DFT-PBEsol gives Ba2YAsO6 [Fm-3m] a modulus of rigidity (Hill average) of 89.57 GPa, a VRH Young's modulus of 224.3 GPa, a stiffness matrix element C11 of 281.9 GPa, a stiffness matrix element C12 of 85.21 GPa and a stiffness matrix element C44 of 84.14 GPa.
PET-OMat-S+D3(BJ) (machine-learned potential) predicts that CsSrBiBr6 [P312] has a modulus of rigidity (Hill average) of 3.35 GPa, a VRH Young's modulus of 9.04 GPa, a stiffness matrix element C11 of 21.46 GPa, a stiffness matrix element C12 of 14.25 GPa, a stiffness matrix element C13 of 7.34 GPa and a stiffness matrix element C33 of 7.83 GPa.
PET-MAD-S 1.6 (machine-learned potential) gives Cu2HgSiSe4 [I-42m] a modulus of rigidity (Hill average) of 25.19 GPa, a VRH Young's modulus of 66.68 GPa, a stiffness matrix element C11 of 85.18 GPa, a stiffness matrix element C12 of 54.98 GPa, a stiffness matrix element C13 of 52.05 GPa and a stiffness matrix element C33 of 78.52 GPa.
DFT-HSE06 predicts that TiZrZn2 [P4/mmm] has a modulus of rigidity (Hill average) of 57.97 GPa, a VRH Young's modulus of 148.9 GPa, a stiffness matrix element C11 of 149.0 GPa, a stiffness matrix element C12 of 97.68 GPa, a stiffness matrix element C13 of 96.38 GPa and a stiffness matrix element C33 of 156.9 GPa.
LDA+U gives ruthenium tetraphosphide [C222_1] a modulus of rigidity (Hill average) of 113.5 GPa, a VRH Young's modulus of 278.3 GPa, a Hill-averaged Poisson ratio of 0.226, a longitudinal wave velocity of the polycrystalline aggregate of 8.060 km/s and a vt (polycrystal) of 4.793 km/s.
MACE-MPA-0 (machine-learned potential) predicts that KGeO6I [P312] has a modulus of rigidity (Hill average) of 25.68 GPa, a VRH Young's modulus of 65.58 GPa, a stiffness matrix element C11 of 168.7 GPa, a stiffness matrix element C12 of 68.45 GPa, a stiffness matrix element C13 of 18.08 GPa and a stiffness matrix element C33 of 35.92 GPa.
MACE-MPA-0 (machine-learned potential) gives HfIrRhIn [I-4m2] a modulus of rigidity (Hill average) of 67.81 GPa, a VRH Young's modulus of 181.9 GPa, a stiffness matrix element C11 of 274.4 GPa, a stiffness matrix element C12 of 119.1 GPa, a stiffness matrix element C13 of 175.8 GPa and a stiffness matrix element C33 of 231.8 GPa.
PET-MAD-S 1.6 (machine-learned potential) predicts that SrAu2CuSn [I-4m2] has a modulus of rigidity (Hill average) of 14.99 GPa, a VRH Young's modulus of 41.83 GPa, a stiffness matrix element C11 of 73.27 GPa, a stiffness matrix element C12 of 54.70 GPa, a stiffness matrix element C13 of 71.05 GPa and a stiffness matrix element C33 of 103.8 GPa.
PET-OMAD-S (machine-learned potential) predicts that CdSnPAs [R3m] has a modulus of rigidity (Hill average) of 20.28 GPa, a VRH Young's modulus of 53.91 GPa, a stiffness matrix element C11 of 94.20 GPa, a stiffness matrix element C12 of 46.45 GPa, a stiffness matrix element C13 of 27.76 GPa and a stiffness matrix element C33 of 85.51 GPa.
PET-OMAD-S (machine-learned potential) predicts that YPt4CuGa2 [P4/mmm] has a modulus of rigidity (Hill average) of 47.59 GPa, a VRH Young's modulus of 130.3 GPa, a stiffness matrix element C11 of 213.6 GPa, a stiffness matrix element C12 of 136.8 GPa, a stiffness matrix element C13 of 144.2 GPa and a stiffness matrix element C33 of 222.0 GPa.
PET-MAD-S 1.6 (machine-learned potential) gives KHgF [P4/nmm] a modulus of rigidity (Hill average) of 7.11 GPa, a VRH Young's modulus of 19.13 GPa, a stiffness matrix element C11 of 42.18 GPa, a stiffness matrix element C12 of 22.90 GPa, a stiffness matrix element C13 of 10.13 GPa and a stiffness matrix element C33 of 26.31 GPa.
PET-OMat-S (machine-learned potential) predicts that Mg5S4Se [C2/m] has a modulus of rigidity (Hill average) of 48.75 GPa, a VRH Young's modulus of 119.1 GPa, a Hill-averaged Poisson ratio of 0.222, a longitudinal wave velocity of the polycrystalline aggregate of 6.789 km/s, a vt (polycrystal) of 4.059 km/s and a θD^el of 506.1 K.
MACE-MPA-0 (machine-learned potential) predicts that Mg2PbSiP4 [I-4] has a modulus of rigidity (Hill average) of 19.81 GPa, a VRH Young's modulus of 53.80 GPa, a stiffness matrix element C11 of 83.67 GPa, a stiffness matrix element C12 of 54.53 GPa, a stiffness matrix element C13 of 53.49 GPa and a stiffness matrix element C33 of 78.80 GPa.
SevenNet-l3i5 (machine-learned potential) gives Ag5AuO4 [C2/m] (remark: doubtful: it relaxed to a cell whose proportions differ from the given one's by over 8%) a modulus of rigidity (Hill average) of 5.30 GPa, a VRH Young's modulus of 15.14 GPa, a max. Γ phonon freq. (computed cell) of 510.2 cm^-1, a mixing enthalpy with respect to R-3m Au3O2 and R-3m Ag3O2 of -8.329 meV/atom, a Hill-averaged Poisson ratio of 0.427 and a longitudinal wave velocity of the polycrystalline aggregate of 2.388 km/s.
PET-OMAD-S (machine-learned potential) predicts that ZrTiGe2Si2 [C2/m] has a modulus of rigidity (Hill average) of 45.04 GPa, a VRH Young's modulus of 119.5 GPa, a Hill-averaged Poisson ratio of 0.327, a longitudinal wave velocity of the polycrystalline aggregate of 5.448 km/s, a vt (polycrystal) of 2.762 km/s and a θD^el of 366.1 K.
PET-OMat-S (machine-learned potential) gives Nb3C2As [P63/mmc] a modulus of rigidity (Hill average) of 118.5 GPa, a VRH Young's modulus of 301.2 GPa, a stiffness matrix element C11 of 346.9 GPa, a stiffness matrix element C12 of 121.1 GPa, a stiffness matrix element C13 of 174.4 GPa and a stiffness matrix element C33 of 349.3 GPa.